ωB97M-V/SMD//B3LYP-D4 with no outer waters run on aqueous-phase [Ru(C₅H₇O₂)(OH)(H₂O)₃], octahedral, singlet, ligand bound by 2 carbonyl O; ligand, in any protonation state: acetylacetonate finished: lowest Wiberg bond order from Ru to the ligand's carbonyl O = 0.40, highest Wiberg bond order from Ru to the ligand's carbonyl O = 0.41, WBI(Ru–OH) = 0.45, minimum Ru–water Wiberg bond order = 0.22, largest Ru–O(water) Wiberg bond index = 0.23